PBE+D3(BJ) gives hexagonal GaInTe<sub>2</sub> in No. 187 (+0.8% equibiaxial strain in (0001)) a lattice parameter a of 4.215 Å, a c-axis length of 17.04 Å, a ρ<sub>calc</sub> of 5.571 g/cc, an average nearest-neighbor distance of 2.695 Å, a shortest Te–neighbor distance in the first coordination shell of 2.720 Å and a longest Te–neighbour distance in the first coordination sphere of 2.832 Å. HSE06@PBE predicts that zinc-blende GeC has a computed min. direct gap of 4.515 eV. GGA-PBEsol predicts that rhombohedral GaAlSc<sub>2</sub>O<sub>6</sub> in No. 146 (constrained to the V<sub>2</sub>AlGaO<sub>6</sub> lattice) has an average nearest-neighbor distance of 1.888 Å and an avg. NN distance at the Sc site (6 neighbors) of 2.067 Å. MACE-MPA-0 (machine-learned potential) predicts that rhombohedral In<sub>4</sub>P<sub>3</sub>As in No. 166 (-2.4% equibiaxial strain in (10-10)) has a volume per atom of 21.1 Å³/atom. EAM (force field) predicts that rhombohedral Al<sub>2</sub>Cu<sub>3</sub>Ni<sub>2</sub> in No. 160 (-3% equibiaxial strain in (0001)) (remark: doubtful: it relaxed to a cell whose proportions differ from the given one's by over 8%) has an E<sub>strain</sub> of 11.98 meV/atom and a half-trace of the in-plane stress tensor (compression negative) of -5.486 GPa. LDA gives wurtzite InP a VRH shear modulus G of 33.38 GPa, a Hill-averaged Young's modulus of 86.50 GPa and an energy difference ΔE with respect to the zincblende phase of 6.96 meV/atom. When InP (F-43m) is measured, the shear modulus is 33 GPa. When InP (zincblende, F-43m) is measured, the Young's modulus is 92 GPa (single crystal, 300 K, any direction within (111) plane, derived from measured elastic constants, ultrasound velocity). r²SCAN predicts that orthorhombic Bi<sub>2</sub>ZnSr<sub>2</sub> in No. 72 (uniaxially strained by +1.2% along [001]) has an E<sub>strain</sub> of 0.736 meV/atom and a σ<sub>uniaxial</sub> (tensile > 0) of 0.634 GPa. GGA-PBE gives tetragonal Nb<sub>2</sub>VGeSi<sub>5</sub> in No. 107 (at a pressure of 6 GPa) a volume per atom of 14.0 Å³/atom. optB88-vdW gives monoclinic MoTaHfC<sub>3</sub> in No. 15 a volume per atom of 11.4 Å³/atom. GGA-PBEsol gives Rb$_{2}$SnPbI$_{6}$ in P4/mmm, no. 123 a m<sub>e</sub>* of 0.11 m_e. GGA-PBEsol gives tetragonal Ge<sub>5</sub>SiN<sub>8</sub> in No. 82 ((001) biaxial strain, ε<sub>∥</sub> = +2.4%, ε<sub>⊥</sub> = 0) a m<sub>e</sub>* of 0.22 m_e. PET-OMat-S (machine-learned potential) predicts that rhombohedral CrNaSSe in No. 160 (remark: without LO-TO splitting) has an ω<sub>max</sub>(Γ) of 300 cm-1.